Simulation summary

* gaseous Cu(dmap)2, name: bis(1-dimethylamino-2-propoxo)copper: G0W0@ωB97X-D3(BJ)//ωB97X-D3(BJ) (remark: not checked against measurements) vertical ionization energy from occupied level 19 (counted from the HOMO, degenerate levels as one) 11.9 eV, vertical ionization energy from occupied level 20 (counted from the HOMO, degenerate levels as one) 12.3 eV, vertical ionization energy from occupied level 21 (counted from the HOMO, degenerate levels as one) 12.3 eV, vertical ionization energy from occupied level 22 (counted from the HOMO, degenerate levels as one) 12.3 eV, vertical ionization energy from occupied level 23 (counted from the HOMO, degenerate levels as one) 12.4 eV, vertical ionization energy from occupied level 24 (counted from the HOMO, degenerate levels as one) 12.4 eV
* HfO2 in Pca21, Ti on Hf's site next to Zr on Hf's site, charge -1, spin 1/2, about C1 symmetry, nucleus: Hf with 7 O at 2.05 to 2.26 Å, 3.54 Å from the atom with the most spin: r2SCAN on HSE06 geometries (remark: hardly checked against measurements for such a metal; the electron may be partly the host's own; the isotropic part lacks core polarization) ¹⁷⁷Hf Fermi contact hyperfine interaction 5.13 MHz, ¹⁷⁷Hf anisotropic hyperfine parameter b (A∥ = a + 2b) 0.19 MHz
* cubic scandium oxide in Ia-3, N interstitial (N(i)): r2SCAN with HSE06 band edges (remark: a lower state may be missing; the guest may have taken a host atom's site; a further charge may be stable) minimum stable charge q_min -3 e
* Si0.5Ge0.5(100)(2×1) with two F per dimer (one on each atom), etch step F2(g) → F (on a further Ge and a further Si) + F (on the site's neighbour Si), with the surface's Ge-Si parted (the first reaction of F2 near the Ge-Si back bond of (*Ge)(*Si)(*SiF)GeF), at a site with one Ge that starts bonded to F at 1.75, Si at 2.40, Si at 2.47 and Ge at 2.44 Å, 1.22 nm² cell: r2SCAN+rVV10 (remark: its k-points omit Γ, so the gap may be too wide; one random arrangement of the alloy) theoretical energy gap Eg of the thin slab with its surface states prior to the reaction 1.41 eV, theoretical post-reaction thin-slab bandgap (products adsorbed, surface states included) 1.21 eV